## Sc4AlN5 (C2/m), +1.5% biaxial strain in the (010) plane
GGA-PBE results
longest distance from Al to its first shell of neighbours: 2.221 Å
strain normal to the (010) plane: -0.644 %

## TiPtCuAl3 (Amm2), at 6 GPa
r²SCAN results
longest distance from Al to its first shell of neighbours: 2.812 Å
change in volume: -3.675 %

## orthorhombic Ir-Cu-Al compound IrCu2Al3 (Cmmm, orthorhombic), (001) biaxial strain, ε = +1.2%
r²SCAN results
longest distance from Al to its first shell of neighbours: 3.021 Å
strain normal to the (001) plane: -1.394 %

## triclinic Mn-Al compound Mn4Al11 (P-1, triclinic)
GGA-PBE results
longest distance from Al to its first shell of neighbours: 2.991 Å

## AlBN2 (Cm), +4.5% uniaxial strain along [010]
GGA-PBEsol results
longest distance from Al to its first shell of neighbours: 2.169 Å
mean transverse strain: -1.084 %

## NiAl5 (C2/m), -1.5% uniaxial strain along [100]
GGA-PBE results
longest distance from Al to its first shell of neighbours: 2.969 Å
mean transverse strain: 0.593 %

## monoclinic Al1 As1 Ga3 P3 (Cm, monoclinic), (001) biaxial strain, ε = +2.4%
GGA-PBE results
longest distance from Al to its first shell of neighbours: 2.482 Å
strain normal to the (001) plane: -2.122 %

## orthorhombic Al1 B3 N4 (Pmm2, orthorhombic), pressure: 8 GPa
PBE+D3(BJ) results
longest distance from Al to its first shell of neighbours: 1.687 Å
change in volume: -13.12 %

## orthorhombic Ba3Al2Si2 (barium aluminum silicide) (Immm, orthorhombic), (001) biaxial strain, ε = +1%
r²SCAN results
longest distance from Al to its first shell of neighbours: 2.592 Å
strain normal to the (001) plane: -0.645 %

## orthorhombic MgInAlO4 (magnesium indium aluminum oxide) (Imma, orthorhombic), (001) biaxial strain, ε = -2.25%
r²SCAN results
longest distance from Al to its first shell of neighbours: 1.958 Å
strain normal to the (001) plane: 2.197 %

## monoclinic Sc5Al3N8 (scandium aluminum nitride) (Pm, monoclinic), (001) biaxial strain, ε = -0.8%
GGA-PBE results
longest distance from Al to its first shell of neighbours: 2.213 Å
strain normal to the (001) plane: 0.294 %

## monoclinic Ga3AlN4 (gallium aluminum nitride) (Pm, monoclinic), pressure: 20 GPa
GGA-PBEsol results
longest distance from Al to its first shell of neighbours: 1.848 Å
change in volume: -8.287 %

## monoclinic Al1 B2 Ga3 N6 (Cm, monoclinic), pressure: 10 GPa
r²SCAN results
longest distance from Al to its first shell of neighbours: 1.863 Å
change in volume: -3.957 %

## monoclinic InAlGa2S6 (indium aluminum gallium sulfide) (Cm, monoclinic), [010] axis strained uniaxially by +0.75%
GGA-PBEsol results
longest distance from Al to its first shell of neighbours: 2.537 Å
mean transverse strain: -0.220 %

## orthorhombic Sc2Mo4Al3C3 (scandium molybdenum aluminum carbide) (Cmcm, orthorhombic), (001) biaxial strain, ε = -1.6%
GGA-PBE results
longest distance from Al to its first shell of neighbours: 2.806 Å
strain normal to the (001) plane: 1.113 %

## orthorhombic Al3 As2 In1 P2 (Pmm2, orthorhombic), pressure: 1.5 GPa
r²SCAN results
longest distance from Al to its first shell of neighbours: 2.441 Å
change in volume: -1.832 %